| compound | symmetry | theory | result |
|---|---|---|---|
| Ag2 S3 Si1 Te1 Zn1 | Cm | evGW0 | calculated band gap 1.94 eV |
| SrZnSnSe4 | Fdd2 | r²SCAN+rVV10 | formation energy -1.10 eV per atom |